The reaction Si-O + CH3OH → Si-OCH3 + H-O of one molecule with one Si-O bond in amorphous SiO2 containing one OH for every six silicon atoms (simulated as Si36O75H6) (transition-state structure at one low-product-energy Si–O bond of 1.61 Å, attacked Si with 4 O neighbours, leaving O with 2 Si neighbours, bond angle 141° to it at the leaving O) was studied in r2SCAN+rVV10 (remark: the glass is a bond-switching model), where its Bader charge of the attacked Si equals 3.26 e, its Bader charge of the leaving O equals -1.52 e, its Bader charge of the molecule's O equals -1.34 e and its Bader charge of the transferred H equals 0.64 e.